Calculated properties

Q: What does r2SCAN give for CsIn3O5 (P2/m)?
A: The energy of formation is -1.70 eV/atom.

Task: estimate the r2SCAN result for V₃GeN (Cmcm).
Answer: energy of formation -0.80 eV/atom

Task: estimate the r2SCAN+rVV10 result for CsMo3S3 (P63/m).
Answer: energy of formation -0.97 eV/atom

Q: What does r2SCAN give for Mg₂ZnWN₄ (I4̄2m)?
A: The energy of formation is -0.82 eV/atom.

Q: What does r2SCAN give for Y₂BeB₃ (Pmm2)?
A: The energy of formation is -0.43 eV/atom.

Q: What does r2SCAN give for CdThN₂ (R3̄m)?
A: The energy of formation is -0.93 eV/atom.

Q: What does r2SCAN give for Ni3Si7P10 (C222)?
A: The energy of formation is -0.28 eV/atom.

Q: What does r2SCAN+rVV10 give for Be2TiN2 (P-3m1)?
A: The energy of formation is -1.28 eV/atom.

Q: What does r2SCAN give for Li₂MgPdO₃ (Pmmn)?
A: The energy of formation is -1.88 eV/atom.

Task: estimate the r2SCAN+rVV10 result for ScTe2 (P-3m1).
Answer: energy of formation -1.04 eV/atom

Q: What does r2SCAN+rVV10 give for Tl3AsTe3 (P1)?
A: The energy of formation is -0.19 eV/atom.

Task: estimate the r2SCAN result for K3Lu(AsO4)2 (P-3m1).
Answer: energy of formation -2.21 eV/atom